Computed values

aluminum nitride (pressure: 5 GPa) was studied in DFT (PBEsol), where its change in volume equals -2.340 %.
hcp lutetium (pressure: 2 GPa) was studied in DFT (PBEsol), where its change in volume equals -3.617 %.
delafossite copper gallium oxide (pressure: 5 GPa) was studied in DFT (PBEsol), where its change in volume equals -2.917 %.
famatinite Cu3SbS4 (I-42m) (pressure: 8 GPa) was studied in DFT (PBEsol), where its change in volume equals -7.773 %.
w-boron nitride (P6_3mc) (pressure: 7.5 GPa) was studied in DFT (PBEsol), where its change in volume equals -1.863 %.
rubidium azide (P4/mmm) (pressure: 4 GPa) was studied in DFT (r2SCAN), where its change in volume equals -12.83 %.
rhombohedral Al4C3 (R-3m) (at 10 GPa) was studied in DFT (PBEsol), where its change in volume equals -5.295 %.
Within DFT (PBEsol), CdZnS2 (P-4m2) (at 0.5 GPa) is found to have a change in volume of -0.709 %.
A7 antimony (pressure: 1 GPa) was studied in DFT (PBEsol), where its change in volume equals -2.181 %.
NaAlSi (P4/nmm) (pressure: 2 GPa) was studied in DFT (PBEsol), where its change in volume equals -4.215 %.
WC-type niobium mononitride (pressure: 4.5 GPa) was studied in DFT (PBEsol), where its change in volume equals -1.293 %.
Within PBE+D3(BJ), CdCl2-type CdBr2 (R-3m) (at 2 GPa) is found to have a change in volume of -7.493 %.
hcp Ru (P63/mmc) (at 3 GPa) was studied in DFT (PBEsol), where its change in volume equals -0.838 %.
Hf2N2S (P-3m1) (pressure: 9 GPa) was studied in DFT (PBEsol), where its change in volume equals -4.435 %.
φ-AgIn2 (pressure: 1 GPa) was studied in DFT (PBEsol), where its change in volume equals -1.437 %.
B2NAs (P-4m2) (at 9 GPa) was studied in DFT (r2SCAN), where its change in volume equals -3.949 %.
Within DFT (PBEsol), ordered AlP0.5Sb0.5 (P3m1) (pressure: 1 GPa) is found to have a change in volume of -1.465 %.
Within DFT (r2SCAN), NaNCO (R3m) (pressure: 2.5 GPa) is found to have a change in volume of -7.174 %.
LaAuGe (P6_3mc) (pressure: 1 GPa) was studied in DFT (r2SCAN), where its change in volume equals -1.223 %.
KNa2CuO2 (I4mm) (pressure: 12 GPa) was studied in DFT (r2SCAN), where its change in volume equals -18.58 %.
beryllium (P6_3/mmc) (pressure: 3 GPa) was studied in DFT (PBEsol), where its change in volume equals -2.300 %.
sodium yttrium sulfide (R-3m) (pressure: 2 GPa) was studied in DFT (PBEsol), where its change in volume equals -3.772 %.
Within DFT (PBEsol), O3-sodium cobalt oxide (R-3m) (pressure: 10 GPa) is found to have a change in volume of -5.660 %.
α-zirconium (pressure: 2 GPa) was studied in DFT (PBEsol), where its change in volume equals -1.971 %.
Within DFT (PBEsol), AlBPSb (P3m1) (at 12 GPa) is found to have a change in volume of -10.04 %.
Within DFT (PBEsol), NaTlO2 (R-3m) (pressure: 1.5 GPa) is found to have a change in volume of -1.736 %.
Within DFT (PBEsol), wurtzite beryllia (P6_3mc) (pressure: 12 GPa) is found to have a change in volume of -4.910 %.
Within DFT (r2SCAN), beta-cristobalite SiO2 (I-42d) (at 2 GPa) (remark: doubtful) is found to have a change in volume of -7.695 %.
Within DFT (PBEsol), GaBPSb (P3m1) (pressure: 1.5 GPa) is found to have a change in volume of -1.570 %.